First-principles data

Calculations on a two-dimensional structure of Pt2SeTe with DFT-LDA (remark: doubtful) yield a vacuum work function of 4.81 eV.

Calculations on GaAlN2 (space group P3m1) (+0.75% uniaxial strain along [0001]) with PET-OMat-S (machine-learned potential) yield a V/N of 11.2 A^3/atom.